Crystal	Symmetry	Case	Theory	Result
NbMnPtAl	F-43m	-	HSE06	density of states within about 0.2 eV of the Fermi energy 0.636 states/eV per atom; degree of spin polarisation around E$_F$ -74.90 %; maximum spin magnetic moment on a single atom 3.990 μB
TcF6	R-3	-	LDA	density of states within about 0.2 eV of the Fermi energy 1.701 states/eV per atom
Ge$_2$IrPdRu$_4$	P$\bar{4}$m2	fixed Fe$_4$IrPdGe$_2$ cell	r²SCAN	density of states within about 0.2 eV of the Fermi energy 0.568 states/eV per atom
CoCu	R-3m	at 2 GPa	PBEsol	density of states within about 0.2 eV of the Fermi energy 0.987 states/eV per atom; avg. Fermi velocity v$_F$ 3.410 10⁵ m/s; degree of spin polarisation around E$_F$ -64.75 %; maximum spin magnetic moment on a single atom 1.531 μB; enthalpy difference with respect to the P3m1 structure 81.44 meV atom⁻¹
AlGaNi$_6$	P4/mmm	-	HSE06	density of states within about 0.2 eV of the Fermi energy 0.219 states/eV per atom; degree of spin polarisation around E$_F$ 16.49 %; maximum spin magnetic moment on a single atom 0.516 μB
AlAs$_3$B$_3$N	P3m1	-	r²SCAN	density of states within about 0.2 eV of the Fermi energy 0.114 states/eV per atom
Al$_4$Ba	I4/mmm	+1.5% (001) biaxial strain	vdW-DF-C09	density of states within about 0.2 eV of the Fermi energy 0.302 states/eV per atom; ΔE vs. the undeformed cell 3.101 meV atom⁻¹; mean in-plane stress σ$_∥$ (positive = tensile) 1.305 GPa
HfOY$_3$	Pm$\bar{3}$m	-	MS-PBEl	density of states within about 0.2 eV of the Fermi energy 1.239 states/eV per atom
Sc4RhCo2Hg	R-3m	+2.4% biaxial strain in the (0001) plane	HSE12	density of states within about 0.2 eV of the Fermi energy 0.297 states/eV per atom; degree of spin polarisation around E$_F$ 17.85 %; maximum spin magnetic moment on a single atom 1.888 μB
Se$_4$Te$_2$VW$_2$	P3m1	-	LDA	density of states within about 0.2 eV of the Fermi energy 0.354 states/eV per atom; degree of spin polarisation around E$_F$ -6.60 %; maximum spin magnetic moment on a single atom 0.634 μB
VSn	P213	-	BEEF-vdW	density of states within about 0.2 eV of the Fermi energy 0.774 states/eV per atom
BiHoNi	F$\bar{4}$3m	-	LDA+U	density of states within about 0.2 eV of the Fermi energy 2.386 states/eV per atom; avg. Fermi velocity v$_F$ 1.204 10⁵ m/s; degree of spin polarisation around E$_F$ -68.42 %; maximum spin magnetic moment on a single atom 3.354 μB